Computed values

pair of neutral Pd and Hf atoms in vacuum, lowest state found, E_int/V_nn, with V_nn the nuclear repulsion energy | scalar-relativistic r²SCAN (remark: not checked against measurements) | Coulomb screening factor for atoms 0.8 Å apart 0.0107 | Coulomb screening factor for atoms 0.9 Å apart 0.00705 | Coulomb screening factor for atoms 1 Å apart 0.00468
a-WO3 with 4.1 OH/nm² (W native oxide model), bis(acetylacetonato)dioxomolybdenum adsorbed, 1.46 nm² supercell, gas pressure 10 Pa | transition-state theory on HSE06-D3(BJ)//r²SCAN+rVV10 (remark: not checked against measurements; one patch of a glass that a learned potential made) | log10 of the equilibrium site occupancy (fraction of sites) by the intact molecule at 250 °C, neglecting reactions -2.0
tellurobismuthite (Bi2Te3), interstitial Cr atom (Cr_i) | r²SCAN+rVV10 with HSE06 band edges (remark: a lower state may be missing; spin-orbit coupling matters here, and is left out; less sure for a partly filled d or f shell; a charge may not be stable; this method missed its lab check) | (3+/2+) triple donor level above the valence band 0.16 eV | (3+/2+) triple donor level below the conduction band 0.68 eV
tetragonal CuAl2 (I4/mcm), Co substitutional on Al (Co_Al) | PBEsol (remark: it's magnetic in only some functionals) | on-site magnetic moment of the Co point defect, component along the net moment of the supercell 0.00 Bohr magnetons
an SnS-type monolayer of GeS, at -2% biaxial strain, uniform polarization reversal at fixed lattice | r2SCAN (remark: not checked against measurements; the gap closes away from the polar form, so it's sensitive to the k-mesh) | FE switching barrier height 629.84 meV per 4-atom cell
vacant O site in amorphous In–Ga oxide (In:Ga = 1:1), number of atoms: 180, sample index: 2, Fermi level: CBM, reference: ½O2 | HISS (remark: a learned potential made the glass; not checked against measurements; corrected for the glass's own relaxation) | sum of the lowest formation energy and the long-range migration barrier, charge +2 4.60 eV
a-In–Ga–Zn–O with cation ratio In:Ga:Zn = 4:2:3, O atom (neighbours Ga at 1.88 Å (which has 4 O), In at 2.05 Å (5 O), In at 2.06 Å (5 O); 2.43 Å from the defect) at an O vacancy (charge 0; the missing O was bonded to 3 In and 1 Zn; nearest metals Zn at 1.8 Å, In at 2.1 Å, In at 2.6 Å, In at 2.7 Å and Ga at 3.1 Å) | LAK with a full core hole on r²SCAN geometries (remark: such values missed their lab check; a learned potential made the glass) | oxygen K-edge absorption threshold shift ΔE relative to the same atom in the absence of the defect -0.30 eV | O K-edge XAS centroid shift vs. the same atom in the defect-free structure 0.18 eV
a-In–Ga–Zn–O with cation ratio In:Ga:Zn = 1:3:6, Ga atom (neighbours O at 1.91, 1.92 and 1.93 Å; H at 1.73 Å; nearest metal Zn at 2.61 Å; 1.73 Å from the defect) with the most spin in its sphere at an O vacancy holding one H (charge 0; as H on metal; the missing O was bonded to 2 Ga and 1 Zn; nearest metals Ga at 1.8 Å, Zn at 2.0 Å, Ga at 2.4 Å, Zn at 2.5 Å and Zn at 3.1 Å) | HSE06 on r²SCAN geometries (remark: not checked against measurements; a learned potential made the glass; it may ionize in a larger cell; this method's Ga and In couplings were 30 to 70% too small in two measured radicals; the isotropic part lacks core polarization; this form is never the stable one in HSE06) | Ga-69 isotropic HFCC 1130 MHz | smallest-magnitude ⁶⁹Ga A-tensor principal value 1069 MHz | intermediate-magnitude ⁶⁹Ga A-tensor principal component 1073 MHz | largest-magnitude principal value of the ⁶⁹Ga hyperfine tensor 1249 MHz